Simulation summary

According to transition-state theory on rev-vdW-DF2//r2SCAN+rVV10, the reaction H* + H* → H2(g) (recombinative desorption) at facing atoms of two dimer rows (Ge-H and Ge-H) on otherwise unpassivated Ge(001)-(2×1) (2.56 nm² slab cell) (remark: r2SCAN+rVV10 missed its lab check on barriers) has a log10 of the rate constant of crossing the barrier in s⁻¹ (300 °C) of 1.4, a log10 of the rate constant of crossing the barrier in s⁻¹ (400 °C) of 3.3 and a log10 of the rate constant of crossing the barrier in s⁻¹ (500 °C) of 4.6.